DFT results

Q: What does WC give for alpha-Ti (+1.5% biaxial strain in the (10-10) plane)?
A: The calculated E_g is 0.00 eV.
In experiments on unstrained Ti (P63/mmc), the band gap is 0 eV (a metal, no gap).

Task: estimate the DFT (LDA) result for Mo1 Ta2 Ti2 (No. 2).
Answer: calculated E_g 0.00 eV

Task: estimate the DD-r2SCANH result for Li4Sr3SnPbN6 (Cm).
Answer: calculated E_g 2.46 eV

Q: What does DFT-HSE06 give for Ga3 La1 Mg4 (No. 123)?
A: The calculated E_g is 0.00 eV.